WMoS4 [Pmma], (100) surface | r2SCAN+D4 | E_surf: 0.2 J/m^2